First-principles data

Within GGA-PBE, GaAl3PSb3 (Amm2) is found to have a VRH shear modulus G of 32.35 GPa and a polycrystalline Young's modulus (Hill) of 80.97 GPa.

Within AM05, monoclinic In₃GaSc₂N₆ (Cm) is found to have a volume per atom of 15 Å^3/atom.

A 2D sheet of rhombohedral PtTe (R-3m) (layer count 1) was studied in rev-vdW-DF2, where its near-Fermi-level density of states (DOS, window half-width ≈ 0.2 eV) equals 0.596 states/eV per atom.

Within GGA-PBE, tetragonal ordered SrZr₀.₅Ti₀.₅O₃ (P4mm) is found to have a highest Γ-point phonon frequency of the simulation cell of 780.8 1/cm.

Within HSE06@PBE, tetragonal Cs₂AgInCl₄F₂ (I4/mmm) is found to have a calculated electronic band gap of 2.9 eV.

Within r2SCAN+rVV10, the monoclinic ordered Sn₀.₅Ge₀.₅S (010) surface (Cm) (7.9-Å-thick slab) is found to have an E_vac − E_CBM of 3.8 eV.

monoclinic Si₅C₇ (Cm) was studied in r²SCAN, where its volume per atom equals 10 Å^3/atom.

A (100) film of MnAlGe (about 8 Å thick, with Fe for the outermost Mn) was studied in optB86b-vdW, where its near-Fermi-level density of states (DOS, window half-width ≈ 0.2 eV) equals 0.629 states/eV per atom, its DOS spin polarization near EF equals -12.79 % and its largest on-site spin moment equals 2.182 μ_B.

Within MS2, trigonal NbSi₂C₃ (P3m1) (remark: doubtful) is found to have a near-Fermi-level density of states (DOS, window half-width ≈ 0.4 eV) of 0.350 states/eV per atom.

Within GGA-PBEsol, the neutral Li interstitial in rutile tin(IV) oxide (24-atom simulation cell, Sn-rich chemical potentials) is found to have an energy of formation of -1.0 eV.

A neutral Re monovacancy in hexagonal Re₂C (P6₃/mmc) (simulation box of 24 atoms) was studied in r²SCAN, where its mean radial displacement of the defect's first coordination shell (positive outward) equals 0.022 Å and its maximum displacement of a host atom from its unrelaxed position equals 0.116 Å.

zincblende cadmium(II) telluride was studied in HSE06, where its calculated electronic band gap equals 1.4 eV. Measurements on CdTe (F-43m) find a band gap of 1.44 eV (298 K).